Relaxed structures from a DFT study of Cr on Ga's site at the perfect screw dislocation in GaAs (F-43m)

They can include metastable forms and reference structures, such as a clean host or a free molecule. Learned potentials proposed many of the starting structures, and made any amorphous part.

The defect in the dipole's cell (As288CrGa287, net moment 3 μB), relaxed in r2SCAN:
576
Lattice="21.2493 -19.6576 2.0034 20.655 19.6576 -2.0062 0 0 16.0337" pbc="T T T"
Ga 30.107 10.232 -0.966
Ga 13.839 6.892 -0.68
As 13.84 9.346 -0.75
As 27.778 9.461 -0.746
As 25.467 6.18 -0.558
Ga 16.155 10.179 -0.597
Ga 23.125 10.26 -0.563
As 16.151 12.634 -0.557
Ga 25.429 13.557 -0.587
As 18.512 6.124 -0.506
Ga 20.823 6.964 -0.486
As 20.811 9.42 -0.526
As 23.113 12.717 -0.501
Ga 18.459 13.475 -0.468
Ga 18.542 3.671 -0.363
As 18.432 15.928 -0.315
Ga 20.733 16.784 -0.288
Ga 40.718 0.397 0.039
As 20.659 19.233 -0.021
Ga 5.788 0.482 0.114
Ga 30.003 0.525 0.315
Ga 14.123 -2.954 0.379
Ga 27.968 -2.831 0.41
As 5.689 2.922 0.384
Ga 35.979 3.605 0.441
As 33.673 2.729 0.614
Ga 8.004 3.697 0.617
As 11.854 -3.882 0.693
As 8.009 6.163 0.727
As 30.389 -6.964 0.807
Ga 11.811 -6.298 0.774
Ga 31.288 6.951 0.913
As 10.334 9.405 0.97
As 31.291 9.41 0.988
As 9.46 -6.97 1.123
Ga 10.329 6.944 1.055
Ga 32.697 -6.175 1.167
As 28.948 6.235 1.228
Ga 12.663 10.185 1.205
As 32.584 -3.717 1.317
As 12.727 2.786 1.326
Ga 28.962 3.807 1.306
Ga 26.617 10.278 1.299
As 15.018 6.094 1.37
As 17.324 9.38 1.425
As 24.297 9.453 1.426
As 26.616 12.74 1.369
Ga 14.976 13.456 1.431
Ga 7.039 -2.768 1.531
Ga 15.031 3.635 1.516
As 21.993 6.155 1.526
Ga 17.333 6.924 1.474
Ga 24.304 6.997 1.454
Ga 19.637 10.218 1.478
As 19.623 12.673 1.531
Ga 21.933 13.514 1.528
As 4.737 -3.641 1.591
Ga 34.934 -2.942 1.633
As 26.666 2.902 1.581
As 10.711 -0.567 1.658
As 19.713 2.851 1.678
Ga 22.016 3.699 1.666
As 21.895 15.967 1.688
As 34.849 -0.49 1.948
Ga 12.945 0.37 1.914
Ga 26.611 0.435 1.892
As 17.504 -0.452 2.019
As 24.344 -0.399 1.976
Ga 2.282 0.439 2.009
Ga 19.798 0.404 1.965
Ga 37.188 0.363 2.03
As 6.956 -0.333 2.097
As 20.004 -16.809 2.3
Ga 22.308 -15.956 2.311
As 22.201 -3.692 2.278
Ga 17.572 -2.904 2.269
Ga 24.506 -2.84 2.307
As 22.283 -13.501 2.444
As 19.921 -6.989 2.436
Ga 22.232 -6.145 2.436
As 15.27 -3.752 2.4
As 37.162 2.809 2.398
Ga 4.536 3.733 2.406
Ga 17.625 -12.745 2.495
Ga 24.594 -12.664 2.514
As 17.619 -10.286 2.543
As 24.59 -10.206 2.539
Ga 19.933 -9.445 2.489
Ga 15.28 -6.205 2.537
As 29.257 -3.622 2.464
As 15.309 -13.586 2.597
As 26.898 -6.911 2.583
Ga 10.611 -2.914 2.612
Ga 26.904 -9.365 2.667
Ga 29.221 -6.088 2.738
As 9.176 3.014 2.718
Ga 12.966 -9.478 2.762
As 12.969 -7.028 2.774
Ga 32.484 3.633 2.751
As 32.478 6.1 2.844
Ga 30.061 0.553 2.94
Ga 30.112 10.247 3.044
Ga 9.075 0.609 3.066
As 11.523 6.112 3.128
As 33.913 -7.02 3.184
Ga 8.288 -6.1 3.192
Ga 11.525 3.644 3.225
As 30.147 2.975 3.266
Ga 13.841 6.923 3.33
Ga 27.785 7.003 3.282
As 13.831 9.386 3.259
As 27.785 9.46 3.275
As 8.314 -3.629 3.364
Cr 31.469 -2.833 3.363
Ga 16.152 10.194 3.411
Ga 23.121 10.253 3.445
As 16.142 12.65 3.449
Ga 25.425 13.548 3.413
As 18.505 6.113 3.501
As 25.47 6.185 3.451
Ga 20.817 6.957 3.52
As 20.808 9.413 3.48
As 23.112 12.708 3.505
Ga 18.453 13.486 3.542
As 36.207 -3.748 3.585
As 16.219 2.811 3.58
Ga 18.531 3.657 3.646
Ga 25.494 3.73 3.569
Ga 38.512 -2.904 3.704
Ga 3.541 -2.834 3.654
As 23.19 2.887 3.688
As 18.42 15.941 3.695
Ga 20.723 16.791 3.725
As 27.912 -0.333 3.873
As 38.449 -0.452 3.963
As 3.385 -0.394 3.995
As 20.964 -0.423 3.992
Ga 16.265 0.372 3.962
Ga 23.243 0.437 3.963
Ga 40.743 0.403 4.01
As 20.634 19.24 4.002
As 13.936 -0.482 4.065
Ga 5.653 0.441 4.077
Ga 33.869 0.378 4.108
As 23.482 -16.77 4.29
Ga 18.821 -16.003 4.335
As 18.741 -3.726 4.287
Ga 21.042 -2.873 4.253
Ga 18.762 -6.18 4.435
As 25.732 -3.64 4.359
Ga 14.078 -2.926 4.386
Ga 28.056 -2.769 4.386
As 5.711 2.909 4.393
As 18.799 -13.545 4.477
As 25.765 -13.47 4.524
Ga 21.112 -12.699 4.457
As 21.106 -10.241 4.495
Ga 23.421 -9.399 4.527
As 16.453 -7.021 4.526
As 23.413 -6.94 4.464
Ga 25.731 -6.098 4.548
As 31.664 -0.595 4.487
Ga 35.988 3.637 4.468
Ga 14.146 -12.764 4.648
Ga 16.457 -9.476 4.564
Ga 28.079 -12.646 4.692
As 14.146 -10.311 4.715
As 28.082 -10.191 4.694
As 11.744 -3.662 4.678
As 33.682 2.797 4.663
Ga 7.999 3.837 4.676
As 7.99 6.26 4.75
As 30.414 -6.934 4.813
Ga 11.758 -6.147 4.774
Ga 30.407 -9.396 4.915
Ga 31.285 6.936 4.914
As 10.337 9.428 4.975
As 31.289 9.398 4.99
As 9.451 -6.947 5.14
Ga 10.334 6.967 5.058
Ga 32.758 -6.207 5.157
As 32.836 -3.769 5.241
As 28.967 6.152 5.242
Ga 12.659 10.213 5.23
Ga 26.604 10.286 5.303
As 12.721 2.736 5.363
Ga 28.968 3.683 5.362
As 15.013 6.076 5.372
As 17.323 9.377 5.428
As 24.292 9.448 5.434
As 26.599 12.739 5.38
Ga 7.058 -2.81 5.504
Ga 15.029 3.611 5.531
As 21.988 6.156 5.533
Ga 17.329 6.918 5.481
Ga 24.299 6.991 5.462
Ga 19.637 10.217 5.484
As 19.628 12.675 5.534
Ga 14.978 13.456 5.451
Ga 21.94 13.519 5.533
As 4.744 -3.656 5.589
Ga 35.103 -2.933 5.63
As 26.649 2.919 5.59
Ga 9.04 0.557 5.671
As 19.712 2.851 5.682
Ga 22.016 3.702 5.668
As 21.908 15.975 5.689
Ga 19.781 0.401 5.94
Ga 26.753 0.48 5.863
As 17.499 -0.46 5.965
As 35.148 -0.485 5.969
As 6.832 -0.388 6.027
As 24.447 -0.382 5.979
Ga 37.387 0.392 6.036
Ga 12.85 0.33 6.129
Ga 2.275 0.439 6.054
As 20.008 -16.807 6.302
Ga 22.311 -15.959 6.312
As 22.228 -3.68 6.285
Ga 17.562 -2.908 6.262
Ga 24.54 -2.825 6.314
As 22.289 -13.503 6.45
As 19.931 -6.979 6.449
Ga 22.243 -6.136 6.446
As 15.263 -3.761 6.38
As 37.203 2.824 6.401
Ga 4.532 3.73 6.387
Ga 17.632 -12.731 6.506
Ga 24.6 -12.66 6.522
As 24.593 -10.205 6.547
Ga 19.939 -9.436 6.5
Ga 15.277 -6.214 6.531
As 15.318 -13.564 6.618
As 17.626 -10.275 6.556
As 26.908 -6.922 6.591
As 29.255 -3.637 6.559
As 9.171 2.872 6.649
Ga 12.961 -9.482 6.735
Ga 26.912 -9.38 6.67
As 12.959 -7.028 6.721
Ga 29.229 -6.097 6.754
Ga 10.607 -3.015 6.825
Ga 32.438 3.645 6.803
As 32.462 6.109 6.862
As 31.677 -0.571 7.027
Ga 30.107 10.232 7.049
As 10.695 -0.589 7.081
As 11.507 6.108 7.127
As 33.902 -6.982 7.236
Ga 8.266 -6.108 7.213
Ga 31.598 -3.005 7.175
Ga 11.48 3.644 7.197
Ga 13.837 6.899 7.328
Ga 27.776 7.014 7.255
As 13.838 9.356 7.252
As 27.777 9.462 7.265
As 8.269 -3.651 7.405
As 30.13 2.872 7.355
Ga 16.154 10.181 7.418
Ga 25.428 13.556 7.429
As 18.511 6.125 7.51
As 25.468 6.179 7.456
Ga 20.823 6.965 7.53
As 20.81 9.421 7.49
Ga 23.124 10.26 7.453
As 16.151 12.637 7.456
As 23.112 12.717 7.516
Ga 18.461 13.477 7.548
As 36.23 -3.752 7.635
As 16.243 2.817 7.595
Ga 25.488 3.724 7.603
Ga 38.524 -2.901 7.737
Ga 3.558 -2.827 7.655
As 23.181 2.886 7.691
Ga 18.542 3.672 7.653
As 18.442 15.93 7.708
Ga 20.74 16.784 7.733
Ga 33.835 0.348 7.911
Ga 23.232 0.435 7.933
As 38.455 -0.455 8.035
As 3.484 -0.382 8.008
As 20.936 -0.419 7.982
As 27.795 -0.384 7.967
Ga 16.428 0.381 7.964
As 20.663 19.233 7.997
As 14.187 -0.504 8.052
Ga 40.735 0.405 8.052
Ga 5.788 0.482 8.13
Ga 21.034 -2.868 8.25
As 23.475 -16.767 8.301
Ga 18.845 -15.982 8.344
As 18.729 -3.719 8.288
Ga 18.753 -6.174 8.441
As 25.71 -3.655 8.383
Ga 14.122 -2.954 8.394
Ga 29.992 0.57 8.37
As 5.688 2.922 8.4
As 18.814 -13.531 8.484
As 25.766 -13.471 8.535
Ga 21.123 -12.693 8.463
As 21.112 -10.239 8.502
Ga 23.424 -9.4 8.536
As 16.441 -7.013 8.535
As 23.415 -6.945 8.473
Ga 28.025 -2.807 8.457
Ga 35.989 3.62 8.462
Ga 16.448 -9.47 8.574
Ga 25.73 -6.108 8.556
As 33.684 2.752 8.643
Ga 8.004 3.696 8.633
Ga 14.133 -12.744 8.661
Ga 28.073 -12.629 8.736
As 14.126 -10.281 8.724
As 28.078 -10.179 8.72
As 11.853 -3.882 8.708
As 8.009 6.162 8.743
As 30.406 -6.94 8.834
Ga 11.81 -6.298 8.79
Ga 30.41 -9.404 8.933
Ga 31.288 6.958 8.931
As 10.335 9.401 8.986
As 31.292 9.415 9.005
As 9.459 -6.97 9.139
Ga 10.329 6.94 9.07
Ga 32.715 -6.145 9.208
As 28.942 6.257 9.243
Ga 12.666 10.17 9.217
As 32.707 -3.666 9.326
As 12.727 2.786 9.34
Ga 28.954 3.837 9.326
Ga 26.617 10.277 9.314
As 15.016 6.095 9.38
As 17.322 9.381 9.441
As 24.297 9.453 9.441
As 26.616 12.739 9.385
Ga 14.98 13.448 9.45
Ga 7.036 -2.769 9.548
Ga 15.03 3.636 9.53
As 21.993 6.154 9.542
Ga 17.331 6.924 9.49
Ga 24.305 6.996 9.468
Ga 19.635 10.218 9.495
As 19.62 12.673 9.55
Ga 21.931 13.514 9.546
As 4.734 -3.641 9.609
Ga 35.035 -2.925 9.625
As 26.666 2.907 9.599
As 10.711 -0.568 9.674
As 19.713 2.851 9.693
Ga 22.016 3.698 9.68
As 21.891 15.966 9.713
Ga 12.945 0.37 9.929
Ga 26.606 0.438 9.913
As 17.504 -0.452 10.034
As 34.905 -0.481 9.961
As 24.339 -0.396 9.992
Ga 2.284 0.438 10.027
Ga 19.798 0.404 9.979
Ga 37.226 0.377 10.044
As 6.954 -0.334 10.114
As 20.011 -16.803 10.316
Ga 22.314 -15.951 10.327
As 22.198 -3.692 10.289
Ga 17.572 -2.903 10.281
Ga 24.5 -2.837 10.32
As 15.271 -3.751 10.414
As 37.174 2.818 10.416
Ga 4.535 3.729 10.423
As 22.287 -13.497 10.461
Ga 17.63 -12.739 10.512
Ga 24.598 -12.661 10.53
Ga 19.935 -9.442 10.505
As 19.923 -6.987 10.452
Ga 22.232 -6.144 10.45
As 15.315 -13.576 10.615
As 17.622 -10.282 10.559
As 24.594 -10.203 10.556
As 26.911 -6.904 10.607
Ga 15.28 -6.204 10.553
As 29.268 -3.623 10.6
Ga 10.611 -2.914 10.628
Ga 26.907 -9.359 10.685
As 9.175 3.011 10.735
Ga 12.967 -9.475 10.779
As 12.969 -7.025 10.79
Ga 29.241 -6.094 10.779
Ga 32.479 3.643 10.778
As 32.478 6.107 10.863
Ga 30.018 0.616 10.955
Ga 9.073 0.606 11.083
As 11.522 6.107 11.144
Ga 30.112 10.249 11.062
As 33.921 -7.039 11.203
Ga 8.288 -6.1 11.208
Ga 11.524 3.64 11.241
As 30.13 3.02 11.289
Ga 13.842 6.913 11.345
Ga 27.782 7.011 11.302
As 13.832 9.373 11.274
As 27.784 9.466 11.293
As 8.314 -3.63 11.381
Ga 31.56 -2.911 11.376
Ga 16.15 10.189 11.43
Ga 25.426 13.546 11.43
As 18.504 6.113 11.517
As 25.468 6.187 11.468
Ga 20.817 6.956 11.536
As 20.808 9.412 11.496
Ga 23.122 10.251 11.462
As 16.138 12.646 11.472
As 23.112 12.707 11.521
As 36.221 -3.757 11.608
As 16.218 2.813 11.595
Ga 25.49 3.733 11.585
Ga 18.449 13.483 11.563
Ga 38.519 -2.906 11.729
Ga 3.538 -2.836 11.675
As 23.187 2.888 11.704
Ga 18.53 3.657 11.662
As 18.405 15.938 11.729
Ga 20.712 16.789 11.752
As 27.9 -0.333 11.898
As 38.458 -0.455 11.984
As 3.383 -0.396 12.015
As 20.96 -0.423 12.008
Ga 16.265 0.373 11.977
Ga 23.237 0.44 11.98
Ga 40.749 0.402 12.03
As 20.629 19.238 12.026
As 13.937 -0.481 12.081
Ga 5.651 0.437 12.096
Ga 33.897 0.369 12.1
As 23.482 -16.771 12.307
As 18.734 -3.726 12.3
Ga 21.032 -2.872 12.263
As 31.661 -0.57 12.346
Ga 18.83 -15.997 12.352
Ga 18.76 -6.18 12.45
As 25.684 -3.641 12.385
Ga 14.079 -2.926 12.401
Ga 27.986 -2.772 12.433
As 5.708 2.905 12.411
As 18.803 -13.541 12.494
As 25.762 -13.475 12.541
Ga 21.115 -12.697 12.474
As 21.105 -10.241 12.511
Ga 23.419 -9.401 12.543
As 16.452 -7.021 12.542
As 23.408 -6.943 12.48
Ga 35.986 3.634 12.483
Ga 16.458 -9.475 12.581
Ga 25.721 -6.1 12.563
Ga 14.147 -12.759 12.665
Ga 28.075 -12.656 12.709
As 14.146 -10.308 12.732
As 28.075 -10.204 12.711
As 11.745 -3.661 12.694
As 33.682 2.786 12.676
Ga 7.996 3.83 12.693
As 30.408 -6.972 12.845
Ga 11.759 -6.146 12.791
As 7.986 6.252 12.767
Ga 30.4 -9.426 12.937
Ga 31.283 6.94 12.933
As 10.335 9.407 12.996
As 31.288 9.401 13.008
Ga 10.332 6.951 13.078
As 9.451 -6.945 13.157
Ga 32.759 -6.304 13.198
As 32.798 -3.891 13.286
As 28.963 6.163 13.266
Ga 12.663 10.172 13.258
Ga 26.605 10.286 13.323
As 12.721 2.735 13.381
Ga 28.958 3.697 13.386
As 15.012 6.074 13.391
As 17.323 9.374 13.446
As 26.6 12.738 13.398
Ga 7.059 -2.811 13.521
Ga 15.029 3.609 13.549
Ga 17.328 6.915 13.498
Ga 24.298 6.992 13.48
As 24.292 9.448 13.452
Ga 19.637 10.215 13.501
Ga 14.968 13.446 13.476
Ga 21.94 13.517 13.55
As 4.745 -3.658 13.608
Ga 35.061 -2.961 13.627
As 26.642 2.923 13.609
As 21.987 6.156 13.551
As 19.628 12.672 13.551
Ga 9.039 0.555 13.689
As 19.711 2.851 13.699
Ga 22.015 3.703 13.686
As 21.908 15.973 13.707
Ga 26.741 0.484 13.883
As 17.498 -0.46 13.982
As 35.134 -0.511 13.976
As 6.832 -0.39 14.044
As 24.435 -0.38 13.997
Ga 19.78 0.401 13.957
Ga 12.851 0.329 14.146
Ga 2.271 0.435 14.075
Ga 37.375 0.374 14.051
As 20.009 -16.809 14.32
Ga 22.31 -15.961 14.33
As 22.197 -3.684 14.302
Ga 17.562 -2.908 14.279
Ga 24.495 -2.825 14.328
As 15.262 -3.76 14.397
As 37.195 2.81 14.416
Ga 4.528 3.725 14.405
As 22.286 -13.507 14.467
Ga 17.631 -12.734 14.523
Ga 24.597 -12.666 14.539
Ga 19.936 -9.439 14.517
As 19.924 -6.983 14.465
Ga 15.277 -6.214 14.548
Ga 22.234 -6.14 14.461
As 15.317 -13.567 14.635
As 17.623 -10.277 14.573
As 24.586 -10.213 14.563
As 26.892 -6.935 14.605
As 29.207 -3.658 14.559
Ga 26.903 -9.391 14.686
As 12.959 -7.027 14.738
As 9.17 2.869 14.668
Ga 12.961 -9.482 14.753
Ga 29.209 -6.115 14.769
Ga 10.609 -3.015 14.842
Ga 32.433 3.638 14.814
As 31.65 -0.622 14.936
As 32.46 6.103 14.876
As 10.696 -0.59 15.098
As 11.507 6.103 15.148
Ga 8.267 -6.108 15.23
Ga 31.547 -3.056 15.176
Ga 11.48 3.641 15.217
As 33.909 -7.038 15.264
Ga 27.776 7.013 15.28
As 8.271 -3.651 15.422
As 30.128 2.849 15.362
As 16.243 2.817 15.614
Ga 25.485 3.726 15.622
As 36.164 -3.76 15.664
Ga 3.558 -2.827 15.672
As 23.179 2.887 15.711
Ga 38.476 -2.911 15.764
Ga 33.793 0.316 15.9
As 3.484 -0.383 16.026
As 20.933 -0.419 16.002
As 27.786 -0.396 15.977
Ga 16.428 0.381 15.983
Ga 23.229 0.436 15.954
As 14.187 -0.504 16.07
As 38.432 -0.463 16.059
As 23.471 -16.771 16.32
As 18.723 -3.72 16.309
Ga 21.025 -2.868 16.273
Ga 18.837 -15.991 16.361
As 25.665 -3.667 16.382
As 18.808 -13.539 16.501
Ga 21.118 -12.699 16.48
As 21.105 -10.245 16.519
As 23.401 -6.954 16.489
Ga 18.751 -6.176 16.459
As 25.761 -13.477 16.553
Ga 16.447 -9.472 16.591
Ga 23.417 -9.407 16.553
As 16.44 -7.015 16.553
Ga 25.713 -6.118 16.566
Ga 14.131 -12.749 16.677
As 14.125 -10.285 16.741
As 28.069 -10.191 16.736
Ga 28.068 -12.638 16.753
Ga 30.4 -9.423 16.949
